Relaxed structures from a DFT study of interstitial O near the interface of Al2SiO5 on GaN(0001)

They can include metastable forms and reference structures, such as a clean host or a free molecule. Learned potentials proposed many of the starting structures, and made any amorphous part.

A periodic cell (Al30Ga75H4N75O77Si15, charge -2), relaxed in r2SCAN:
276
Lattice="11.4785 0 0 -0.4415 11.47 0 0.5053 -0.5656 23.5528" pbc="T T T"
N 3.557 0.916 0.02
N 4.967 6.286 0.018
N 0.454 1.679 0.054
N 11.14 4.75 0.063
N 8.052 5.569 0.081
N 10.248 7.871 0.099
N 7.203 8.64 0.067
N 0.971 10.16 0.058
N 9.36 10.89 0.093
N 2.714 3.987 0.252
Ga 8.405 0.717 0.513
Ga 5.36 1.439 0.487
Ga 7.557 3.727 0.462
Ga 2.241 2.246 0.635
Ga 4.461 4.515 0.577
Ga 1.433 5.282 0.608
Ga 9.845 6.034 0.65
Ga 6.69 6.859 0.638
Ga 3.631 7.545 0.595
Ga 5.823 9.873 0.58
Ga 2.795 10.559 0.607
Ga 10.658 2.998 0.663
Ga 0.541 8.369 0.688
Ga 8.903 9.108 0.732
Ga -0.354 11.406 0.722
N 8.453 0.695 2.504
N 5.376 1.461 2.475
N 7.575 3.741 2.462
N 2.271 2.177 2.611
N 10.672 2.983 2.61
N 4.539 4.508 2.565
N 1.399 5.324 2.604
N 9.799 6.056 2.601
N 6.714 6.828 2.595
N 3.605 7.566 2.572
N 0.539 8.355 2.618
N 5.825 9.888 2.562
N 2.743 10.624 2.571
N -0.366 11.391 2.642
N 8.927 9.119 2.655
Ga 2.738 4.002 3.116
Ga 6.695 0.199 3.171
Ga 3.622 0.941 3.193
Ga 0.522 1.712 3.25
Ga 8.889 2.478 3.161
Ga 5.83 3.232 3.162
Ga 11.131 4.779 3.209
Ga 8.021 5.523 3.169
Ga 4.943 6.292 3.181
Ga 1.861 7.071 3.242
Ga 10.251 7.834 3.242
Ga 7.139 8.611 3.213
Ga 4.066 9.351 3.193
Ga 0.987 10.137 3.243
Ga 9.334 10.916 3.232
N 6.71 0.198 5.138
N 8.909 2.48 5.125
N 5.832 3.238 5.125
N 2.739 4 5.12
N 8.034 5.528 5.133
N 4.94 6.302 5.141
N 3.627 0.947 5.16
N 0.529 1.71 5.201
N 11.13 4.769 5.162
N 1.86 7.081 5.189
N 10.256 7.846 5.187
N 7.148 8.608 5.166
N 4.061 9.367 5.157
N 0.978 10.143 5.191
N 9.356 10.91 5.18
Ga 11.565 -0.069 5.834
Ga 8.471 0.71 5.795
Ga 5.385 1.468 5.783
Ga 2.306 2.234 5.798
Ga 10.674 2.989 5.781
Ga 7.589 3.746 5.771
Ga 4.496 4.515 5.755
Ga 1.43 5.275 5.768
Ga 9.806 6.046 5.766
Ga 6.703 6.81 5.76
Ga 3.635 7.58 5.795
Ga 0.548 8.36 5.821
Ga 8.915 9.119 5.793
Ga 5.822 9.884 5.788
Ga 2.747 10.64 5.818
N 8.49 0.709 7.747
N 5.384 1.478 7.732
N 10.686 2.986 7.733
N 7.598 3.744 7.724
N 4.497 4.52 7.715
N 1.432 5.284 7.718
N 9.825 6.055 7.709
N 6.706 6.812 7.705
N 3.643 7.58 7.74
N 8.924 9.119 7.74
N 5.827 9.89 7.742
N 11.563 -0.074 7.796
N 2.302 2.227 7.775
N 0.566 8.381 7.768
N 2.745 10.642 7.78
Ga 11.151 4.77 8.338
Ga 8.047 5.546 8.302
Ga 10.269 7.847 8.339
Ga 6.716 0.214 8.358
Ga 3.639 0.95 8.409
Ga 0.523 1.719 8.396
Ga 8.933 2.489 8.392
Ga 5.818 3.266 8.369
Ga 2.745 4.028 8.398
Ga 4.948 6.29 8.38
Ga 1.877 7.065 8.366
Ga 7.154 8.593 8.351
Ga 4.069 9.353 8.408
Ga 9.344 10.89 8.424
Ga 0.99 10.16 8.463
N 8.071 5.56 10.221
N 6.718 0.24 10.287
N 5.817 3.287 10.315
N 11.161 4.764 10.274
N 4.953 6.272 10.327
N 1.878 7.062 10.288
N 10.304 7.847 10.265
N 7.152 8.58 10.283
N 3.651 0.95 10.374
N 0.512 1.717 10.36
N 8.95 2.503 10.357
N 2.731 4.039 10.37
N 4.074 9.336 10.354
N 9.313 10.881 10.394
N 0.989 10.199 10.469
Ga 9.841 6.069 10.802
Ga 2.297 2.234 10.896
Ga 7.599 3.814 10.869
Ga 6.723 6.795 10.885
Ga 0.578 8.345 10.912
Ga 5.851 9.889 10.893
Ga 11.492 -0.044 11.042
Ga 8.45 0.723 10.994
Ga 5.418 1.49 10.953
Ga 10.709 3.033 10.998
Ga 1.395 5.322 10.989
Ga 3.636 7.548 11.023
Ga 8.913 9.04 10.998
Ga 4.497 4.536 11.053
Ga 2.822 10.626 11.101
H 9.061 8.74 12.481
O 9.81 5.775 12.619
O 6.153 10.245 12.604
O 7.599 3.849 12.723
O 6.887 6.442 12.671
O 0.98 8.242 12.699
O 5.523 1.811 12.818
O 2.279 2.083 12.755
O 3.59 7.13 12.773
O 3.396 10.579 12.847
O 11.105 0.376 12.885
O 8.383 1.064 12.874
O 11.138 3.177 12.883
O 4.227 4.148 12.899
O 1.077 5.501 12.86
Al 0.642 1.784 13.511
Al 7.168 2.27 13.455
Al 8.263 5.467 13.472
Al 3.926 2.283 13.599
Al 11.004 4.85 13.595
Al 2.222 6.631 13.697
Al 9.56 0.149 13.921
Si 0.637 8.864 14.145
Si 6.537 10.031 14.118
O 8.223 10.04 14.101
Al 6.404 7.03 14.301
O 1.386 10.278 14.354
Si 2.929 10.857 14.354
Si 4.295 4.786 14.457
O 10.585 8.859 14.491
O 9.235 4.473 14.616
O 8.184 7.01 14.631
O 3.547 0.951 14.697
O 5.99 8.628 14.679
O 5.627 5.577 14.835
O 2.969 5.558 14.895
O 1.381 7.635 15.015
Al 8.948 8.588 14.97
O 6.524 -0.294 15.129
O 7.255 2.487 15.129
O 4.201 3.263 15.123
O 0.825 1.598 15.16
O 11.292 5.384 15.397
O 9.8 0.715 15.497
O 3.589 10.24 15.768
Si 9.842 4.763 16.083
Al 0.554 6.715 16.331
O 8.787 9.221 16.536
Al 1.103 0.817 16.612
Al 3.717 2.298 16.648
Si 6.815 2.331 16.629
Al 5.248 10.974 16.644
O 5.445 1.413 16.834
O 10.116 3.352 16.809
O 0.794 10.515 16.834
Al 9.673 1.656 16.887
O 1.926 3.34 16.86
O 9.316 5.947 16.991
O 2.758 0.888 17.295
O 11.263 7.983 17.258
Al 2.676 10.544 17.325
O 6.847 3.729 17.41
O 7.955 1.48 17.507
O 1.557 6.019 17.562
Al 2.839 4.691 17.718
O 6.51 9.934 17.691
O 4.293 3.642 17.78
O 6.584 6.631 17.774
Si 0.408 9.3 17.868
Si 8.137 9.584 17.927
O 11.385 1.349 17.974
O 3.847 6.369 17.986
O 2.045 8.931 18.131
Al 0.78 3.197 18.227
O 4.206 10.658 18.153
Al 8.293 6.561 18.293
O 8.823 10.986 18.546
Al 2.394 7.241 18.595
Al 5.755 3.943 18.721
Si 5.29 6.774 18.679
O 8.321 8.265 18.865
O 11.125 4.129 19.131
O 11.267 10.027 19.132
O 2.217 3.802 19.212
Al 5.419 9.979 19.22
Al 10.763 -0.016 19.267
Al 7.646 1.446 19.372
O 4.92 8.217 19.362
O 8.649 5.225 19.455
O 9.107 2.462 19.581
O 6.827 -0.057 19.726
Si 9.651 4.028 19.745
O 5.439 5.445 19.69
O 6.363 2.645 19.881
O 1.97 6.924 20.201
Al 2.75 3.397 20.812
O 10.766 0.756 20.903
O 4.376 3.018 21.238
O 5.373 10.04 21.159
O 1.799 -0.379 21.292
O 7.932 1.12 21.318
O 1.226 2.598 21.264
O 9.315 7.432 21.34
O 8.01 9.933 21.315
Si 7.236 -0.474 21.409
O 10.051 3.69 21.365
O 6.333 7.491 21.393
O 2.921 8.995 21.406
Al 9.494 1.933 21.503
Si 5.978 3.049 21.513
O 11.452 5.962 21.463
O 4.067 6.658 21.535
O 0.223 8.638 21.492
O 6.73 4.457 21.582
O 2.15 4.799 21.638
Al 5.686 5.864 21.594
Si 2.458 6.397 21.634
Al 4.637 8.462 21.58
Al 0.311 4.258 21.727
Al 7.865 8.246 21.702
Al 0.86 0.976 21.759
Si 1.515 9.581 21.834
Si 10.791 7.337 21.88
H 4.008 0.316 22.553
H 8.555 5.046 22.614
H 9.854 10.255 22.625
N 7.15 -0.388 23.339
N 6.262 2.609 23.259
N 9.452 1.911 23.438
N 2.293 6.589 23.443
N 4.606 8.731 23.543

A periodic cell (Al30Ga75H4N75O77Si15, charge -1, net moment 1 μB), relaxed in r2SCAN:
276
Lattice="11.4785 0 0 -0.4415 11.47 0 0.5053 -0.5656 23.5528" pbc="T T T"
N 5.041 6.304 -0.002
N 7.284 8.656 0.044
N 1.051 10.166 0.021
N 8.134 5.58 0.084
N 10.324 7.871 0.055
N 9.434 10.899 0.073
N 2.789 4.011 0.359
Ga 8.482 0.726 0.518
Ga 5.463 1.463 0.503
Ga 7.678 3.746 0.525
Ga 3.691 7.559 0.528
Ga 2.297 2.182 0.626
Ga 10.744 3.009 0.632
Ga 4.612 4.56 0.616
Ga 1.443 5.35 0.603
Ga 9.933 6.032 0.599
Ga 6.767 6.88 0.616
Ga 0.619 8.369 0.635
Ga 5.892 9.881 0.562
Ga 2.875 10.566 0.577
Ga 8.983 9.112 0.712
Ga -0.281 11.41 0.681
N 8.517 0.705 2.505
N 5.439 1.474 2.481
N 7.646 3.755 2.497
N 3.657 7.577 2.531
N 5.885 9.896 2.547
N 2.8 10.641 2.544
N 2.335 2.206 2.578
N 10.74 2.994 2.581
N 4.585 4.519 2.576
N 1.468 5.318 2.571
N 9.873 6.058 2.563
N 6.775 6.838 2.579
N 0.604 8.357 2.574
N 8.993 9.123 2.636
N -0.301 11.405 2.607
Ga 6.756 0.202 3.171
Ga 3.686 0.947 3.184
Ga 0.575 1.719 3.237
Ga 8.959 2.483 3.169
Ga 5.893 3.241 3.176
Ga 2.798 4.013 3.173
Ga 11.184 4.782 3.204
Ga 8.09 5.545 3.169
Ga 5 6.321 3.173
Ga 1.924 7.086 3.223
Ga 10.315 7.837 3.222
Ga 7.201 8.621 3.204
Ga 4.121 9.361 3.17
Ga 1.044 10.14 3.22
Ga 9.399 10.92 3.221
N 6.75 0.206 5.136
N 3.661 0.953 5.144
N 8.958 2.486 5.128
N 5.871 3.248 5.129
N 2.776 4.007 5.136
N 8.079 5.541 5.13
N 4.981 6.315 5.13
N 4.098 9.374 5.138
N 0.571 1.715 5.186
N 11.173 4.776 5.151
N 1.896 7.083 5.168
N 10.297 7.848 5.172
N 7.191 8.617 5.159
N 1.016 10.143 5.172
N 9.399 10.914 5.17
Ga 0.125 -0.068 5.83
Ga 8.513 0.713 5.794
Ga 5.42 1.473 5.781
Ga 2.342 2.228 5.805
Ga 10.718 2.996 5.788
Ga 7.633 3.757 5.771
Ga 4.542 4.531 5.763
Ga 1.461 5.29 5.781
Ga 9.846 6.054 5.77
Ga 6.744 6.822 5.763
Ga 3.67 7.591 5.784
Ga 0.583 8.363 5.82
Ga 8.956 9.123 5.794
Ga 5.858 9.889 5.784
Ga 2.781 10.642 5.812
N 8.511 0.713 7.746
N 5.393 1.481 7.727
N 10.711 2.995 7.74
N 7.619 3.751 7.721
N 4.519 4.532 7.714
N 1.447 5.293 7.726
N 9.843 6.055 7.713
N 6.727 6.819 7.712
N 3.656 7.588 7.724
N 8.947 9.121 7.748
N 5.843 9.895 7.737
N 11.58 -0.074 7.795
N 2.321 2.219 7.771
N 0.579 8.378 7.773
N 2.759 10.639 7.777
Ga 8.065 5.55 8.317
Ga 6.73 0.222 8.352
Ga 3.653 0.942 8.421
Ga 0.54 1.717 8.4
Ga 8.949 2.495 8.391
Ga 5.837 3.267 8.364
Ga 2.764 4.022 8.38
Ga 11.165 4.78 8.359
Ga 4.958 6.31 8.382
Ga 1.904 7.075 8.377
Ga 10.282 7.84 8.358
Ga 7.168 8.605 8.358
Ga 4.083 9.351 8.414
Ga 9.359 10.894 8.435
Ga 1.002 10.158 8.47
N 8.07 5.558 10.243
N 6.71 0.258 10.275
N 5.816 3.283 10.305
N 2.737 4.021 10.332
N 11.163 4.775 10.309
N 4.939 6.304 10.325
N 1.896 7.069 10.305
N 10.293 7.826 10.291
N 7.145 8.597 10.296
N 3.638 0.929 10.394
N 0.509 1.711 10.362
N 8.947 2.515 10.357
N 4.074 9.326 10.356
N 9.302 10.89 10.417
N 0.974 10.185 10.482
Ga 2.296 2.233 10.905
Ga 7.586 3.809 10.892
Ga 9.823 6.055 10.871
Ga 6.714 6.803 10.879
Ga 0.572 8.332 10.92
Ga 5.842 9.909 10.894
Ga 8.424 0.749 11.001
Ga 5.398 1.496 10.964
Ga 10.704 3.023 10.986
Ga 4.504 4.552 11.01
Ga 1.437 5.313 10.953
Ga 8.908 9.042 11.004
Ga 11.486 -0.043 11.058
Ga 3.636 7.557 11.101
Ga 2.813 10.597 11.119
H 9.016 8.692 12.483
O 5.971 10.39 12.603
O 7.515 3.838 12.742
O 9.76 5.672 12.717
O 6.83 6.44 12.659
O 0.865 8.131 12.72
O 5.412 1.82 12.826
O 2.215 2.099 12.761
O 4.156 4.357 12.8
O 1.161 5.445 12.845
O 11.064 0.388 12.912
O 8.295 1.125 12.884
O 11.084 3.159 12.892
O 3.527 7.191 12.882
O 3.266 10.322 12.877
Al 0.603 1.788 13.546
Al 7.041 2.294 13.523
Al 11.117 4.833 13.496
Al 8.148 5.438 13.536
Al 3.818 2.104 13.689
Al 2.154 6.635 13.765
Al 9.471 0.183 13.879
O 8.087 10.103 14.017
Si 6.398 10.111 14.097
Si 0.473 8.749 14.155
Al 6.293 7.054 14.262
Si 4.294 4.719 14.384
O 1.259 10.124 14.411
Si 2.807 10.675 14.371
O 10.42 8.822 14.454
O 3.322 0.76 14.631
O 8.068 7.021 14.634
O 5.911 8.67 14.608
O 5.547 5.601 14.826
O 8.733 4.456 14.885
Al 8.766 8.622 14.851
O 4.11 3.228 14.982
O 2.935 5.503 15.025
O 1.097 7.48 15.048
O 6.388 -0.249 15.155
O 0.735 1.77 15.23
O 6.972 2.497 15.209
O 11.169 5.194 15.289
O 9.703 0.726 15.46
O 3.488 10.18 15.839
Si 9.728 4.702 16.057
Al 11.54 6.706 16.421
O 8.628 9.221 16.422
Al 1.025 0.778 16.558
Si 6.569 2.397 16.728
Al 5.107 11.056 16.671
Al 2.755 5.057 16.816
O 0.664 10.517 16.828
O 10.069 3.318 16.877
Al 9.439 1.268 17.023
O 5.207 1.484 16.998
O 9.645 6.046 16.992
O 1.792 3.452 17.196
O 4.146 4.156 17.348
O 2.588 0.879 17.399
O 1.456 6.157 17.386
O 11.097 8.083 17.385
Al 2.602 10.563 17.392
O 7.749 1.513 17.548
Al 3.449 2.45 17.461
O 6.593 3.676 17.686
O 3.886 6.736 17.738
O 6.459 10.012 17.671
Al 11.646 3.175 17.76
O 6.681 6.711 17.84
Si 8.077 9.654 17.821
O 11.246 1.33 17.893
Si 0.32 9.37 17.936
O 9.329 -0.336 18.233
O 1.945 9.009 18.182
O 4.147 10.693 18.215
Al 8.4 6.691 18.291
Al 2.372 7.296 18.457
Si 5.287 6.859 18.608
Al 5.245 3.908 18.784
O 8.402 8.421 18.828
Al 10.727 0.062 19.247
O 11.247 4.058 19.196
Al 5.436 10.055 19.233
O 11.208 10.109 19.208
O 3.736 2.808 19.255
Al 7.507 1.616 19.427
O 8.835 5.337 19.391
O 5.019 8.281 19.427
O 9.046 2.554 19.578
O 5.271 5.51 19.641
O 6.963 -0.032 19.715
Si 9.71 4.073 19.758
O 6.21 2.64 20.08
O 2.079 6.939 20.084
Al 3.031 3.239 20.766
O 10.788 0.841 20.867
O 1.416 2.568 21.126
O 5.434 10.12 21.173
O 1.844 -0.377 21.254
O 2.281 4.745 21.334
O 9.403 7.44 21.297
O 8.095 9.971 21.308
Si 7.314 -0.434 21.41
O 7.952 1.183 21.362
O 10.127 3.717 21.359
O 11.604 5.976 21.422
O 6.418 7.509 21.378
O 3.002 9.036 21.355
Al 9.516 1.98 21.52
Al 5.73 5.896 21.531
Si 2.525 6.364 21.508
Al 4.715 8.491 21.5
O 0.317 8.628 21.45
Al 0.448 4.237 21.581
O 6.863 4.549 21.555
O 4.121 6.703 21.552
Al 0.926 0.992 21.678
Si 6.086 3.15 21.654
Al 7.95 8.267 21.678
O 4.464 3.29 21.762
Si 10.882 7.334 21.837
Si 1.593 9.588 21.791
H 4.123 0.323 22.529
H 8.594 5.029 22.616
H 9.904 10.267 22.605
N 7.233 -0.371 23.348
N 9.535 1.925 23.446
N 6.408 2.67 23.362
N 2.343 6.545 23.355
N 4.16 0.379 23.549
N 1.04 1.128 23.542
N 11.745 4.176 23.516
N 4.677 8.747 23.506

A periodic cell (Al30Ga75H4N75O77Si15, charge -1, net moment 1 μB), relaxed in r2SCAN:
276
Lattice="11.4785 0 0 -0.4415 11.47 0 0.5053 -0.5656 23.5528" pbc="T T T"
N 0.496 1.695 0.01
N 7.206 8.595 0.041
N 0.978 10.151 0.043
N 3.598 0.905 0.063
N 8.073 5.552 0.086
N 10.252 7.863 0.063
N 9.374 10.883 0.066
N 4.938 6.271 0.353
Ga 8.451 0.733 0.483
Ga 5.388 1.473 0.514
Ga 1.457 5.281 0.537
Ga 2.282 2.247 0.601
Ga 10.704 3.003 0.633
Ga 7.595 3.726 0.573
Ga 4.506 4.42 0.616
Ga 9.881 6.011 0.606
Ga 6.739 6.834 0.646
Ga 3.553 7.573 0.583
Ga 5.845 9.834 0.585
Ga 2.795 10.57 0.603
Ga 0.54 8.36 0.676
Ga 8.911 9.098 0.702
Ga -0.331 11.421 0.683
N 8.469 0.691 2.477
N 5.405 1.435 2.507
N 7.615 3.744 2.544
N 1.437 5.293 2.546
N 5.847 9.88 2.548
N 2.299 2.208 2.571
N 10.698 2.98 2.587
N 4.515 4.483 2.596
N 9.828 6.046 2.571
N 6.737 6.812 2.61
N 3.608 7.571 2.574
N 0.547 8.345 2.608
N 8.937 9.11 2.629
N 2.751 10.621 2.568
N -0.346 11.393 2.614
Ga 6.721 0.187 3.181
Ga 3.638 0.94 3.18
Ga 0.546 1.711 3.224
Ga 8.925 2.466 3.173
Ga 5.849 3.219 3.173
Ga 2.741 3.998 3.188
Ga 11.158 4.772 3.187
Ga 8.059 5.523 3.196
Ga 4.947 6.285 3.176
Ga 1.865 7.054 3.225
Ga 10.261 7.824 3.229
Ga 7.158 8.6 3.218
Ga 4.075 9.353 3.192
Ga 0.995 10.128 3.233
Ga 9.354 10.907 3.209
N 6.727 0.182 5.144
N 8.932 2.463 5.135
N 5.843 3.231 5.137
N 11.147 4.764 5.148
N 4.95 6.294 5.139
N 3.632 0.938 5.151
N 0.546 1.699 5.182
N 2.743 3.992 5.155
N 8.053 5.527 5.154
N 1.866 7.065 5.178
N 10.265 7.834 5.18
N 7.159 8.598 5.17
N 4.073 9.358 5.155
N 0.987 10.129 5.185
N 9.369 10.894 5.164
Ga 11.574 -0.082 5.823
Ga 8.49 0.692 5.795
Ga 5.394 1.456 5.776
Ga 2.314 2.212 5.805
Ga 10.696 2.981 5.775
Ga 7.607 3.736 5.77
Ga 4.514 4.511 5.766
Ga 1.432 5.273 5.788
Ga 9.824 6.039 5.775
Ga 6.712 6.801 5.771
Ga 3.643 7.57 5.791
Ga 0.555 8.348 5.819
Ga 8.928 9.106 5.796
Ga 5.831 9.87 5.797
Ga 2.755 10.628 5.815
N 8.501 0.69 7.746
N 5.386 1.464 7.726
N 10.7 2.978 7.731
N 7.607 3.735 7.726
N 4.507 4.515 7.724
N 1.437 5.278 7.737
N 9.833 6.041 7.721
N 6.708 6.798 7.721
N 3.648 7.567 7.74
N 11.566 -0.092 7.793
N 2.308 2.205 7.777
N 0.57 8.364 7.775
N 8.932 9.098 7.751
N 5.828 9.871 7.752
N 2.749 10.621 7.783
Ga 6.72 0.201 8.347
Ga 8.053 5.536 8.315
Ga 3.646 0.927 8.407
Ga 0.526 1.7 8.389
Ga 8.941 2.476 8.377
Ga 5.827 3.25 8.36
Ga 2.755 4.008 8.382
Ga 11.155 4.76 8.35
Ga 4.949 6.286 8.399
Ga 1.891 7.062 8.38
Ga 10.278 7.828 8.36
Ga 7.157 8.579 8.363
Ga 4.068 9.332 8.426
Ga 9.348 10.87 8.429
Ga 0.992 10.143 8.467
N 8.073 5.55 10.244
N 6.716 0.23 10.271
N 8.952 2.491 10.341
N 5.82 3.267 10.307
N 11.17 4.753 10.299
N 1.899 7.058 10.311
N 10.311 7.816 10.298
N 7.145 8.566 10.299
N 3.648 0.924 10.375
N 0.507 1.692 10.353
N 2.743 4.008 10.35
N 4.944 6.267 10.358
N 4.065 9.306 10.381
N 9.304 10.858 10.409
N 0.983 10.177 10.484
Ga 9.836 6.041 10.846
Ga 5.414 1.471 10.944
Ga 2.293 2.208 10.876
Ga 7.6 3.793 10.865
Ga 1.435 5.304 10.943
Ga 6.719 6.782 10.915
Ga 0.587 8.326 10.938
Ga 5.846 9.881 10.886
Ga 11.483 -0.065 11.044
Ga 8.438 0.719 10.982
Ga 10.704 3.006 10.974
Ga 4.504 4.514 11.031
Ga 8.909 9.016 11.01
Ga 3.64 7.527 11.109
Ga 2.818 10.606 11.116
H 9.012 8.63 12.481
O 6.017 10.316 12.596
O 2.249 2.072 12.739
O 7.573 3.836 12.711
O 9.805 5.665 12.687
O 6.851 6.429 12.705
O 0.985 8.201 12.74
O 5.474 1.819 12.804
O 1.184 5.463 12.834
O 11.076 0.374 12.887
O 8.341 1.101 12.851
O 11.119 3.151 12.877
O 4.17 4.176 12.882
O 3.563 7.091 12.884
O 3.324 10.547 12.883
Al 0.623 1.759 13.501
Al 7.117 2.28 13.467
Al 11.153 4.828 13.477
Al 8.207 5.445 13.496
Al 3.88 2.24 13.579
Al 2.152 6.652 13.779
Al 9.507 0.195 13.896
O 8.151 10.101 13.995
Si 6.466 10.081 14.087
Si 0.576 8.838 14.173
Si 4.288 4.774 14.421
Al 6.405 7.053 14.356
O 10.515 8.95 14.425
O 1.374 10.208 14.443
Si 2.895 10.833 14.397
O 8.191 7.064 14.602
O 5.965 8.662 14.649
O 3.482 0.938 14.699
O 5.559 5.612 14.838
Al 8.874 8.666 14.847
O 8.746 4.502 14.877
O 2.926 5.479 15.045
O 6.484 -0.255 15.119
O 7.097 2.48 15.14
O 4.126 3.251 15.08
O 1.146 7.537 15.06
O 0.783 1.624 15.157
O 11.203 5.232 15.24
O 9.676 0.785 15.472
O 3.583 10.289 15.836
Si 9.779 4.751 16.015
Al 0.113 6.752 16.44
O 8.704 9.304 16.409
Al 5.664 -0.379 16.642
Al 1.086 0.869 16.617
Al 3.726 2.301 16.63
Si 6.655 2.488 16.647
O 5.34 1.471 16.82
O 10.049 3.366 16.865
O 1.567 3.542 16.869
Al 2.682 4.949 16.892
O 9.743 6.115 16.936
O 0.799 10.604 16.896
Al 9.468 1.378 17.03
O 2.718 0.997 17.307
O 6.817 6.962 17.281
O 6.409 3.865 17.365
O 1.497 6.197 17.395
O 11.173 8.172 17.368
Al 2.684 10.645 17.395
O 7.771 1.643 17.572
O 3.873 3.8 17.629
O 3.955 6.595 17.552
O 6.572 10.199 17.719
Al 11.632 3.257 17.753
Si 8.168 9.723 17.818
O 11.297 1.403 17.899
Si 0.428 9.422 17.967
Al 8.411 6.747 18.122
Si 5.466 6.97 18.166
O 2.061 9.036 18.179
O 4.237 10.812 18.206
O 9.375 -0.265 18.259
Al 2.522 7.297 18.406
Al 5.255 4.026 18.784
O 8.412 8.437 18.789
O 5.09 8.305 19.02
O 11.27 4.163 19.178
O 8.787 5.348 19.236
O 5.804 5.749 19.196
Al 5.467 10.04 19.184
O 11.262 10.189 19.201
Al 10.773 0.15 19.266
Al 7.533 1.742 19.441
O 9.159 2.572 19.478
O 6.199 2.805 19.732
Si 9.717 4.138 19.68
O 7.089 0.066 20.001
O 2.152 6.889 20.005
O 4.234 4.325 20.303
O 10.728 0.925 20.903
Al 5.414 5.689 20.939
O 5.339 9.925 21.05
O 1.52 2.591 21.17
O 1.789 -0.386 21.284
O 10.096 3.854 21.31
O 9.339 7.286 21.312
O 7.984 9.761 21.343
O 7.689 1.994 21.392
O 0.243 6.074 21.443
O 6.252 7.352 21.352
O 2.91 8.94 21.405
Al 9.456 2.155 21.541
Al 3.293 3.327 21.468
Si 2.369 6.373 21.516
O 0.198 8.675 21.455
Si 6.725 10.74 21.478
O 4.686 2.147 21.611
Si 6.183 2.848 21.561
Al 0.459 4.242 21.579
O 2.175 4.769 21.561
O 4.029 6.625 21.621
Al 4.621 8.365 21.641
Al 0.938 1.045 21.69
O 6.438 4.477 21.707
Al 7.826 8.036 21.672
Si 1.518 9.581 21.818
Si 10.829 7.341 21.852
H 4.116 0.425 22.595
H 8.528 4.999 22.619
H 9.884 10.238 22.599
N 7.169 -0.373 23.252
N 9.484 1.934 23.443
N 2.274 6.58 23.421
N 6.362 2.66 23.512
N 3.268 3.423 23.522
N 11.681 4.172 23.522
N 4.621 8.74 23.546
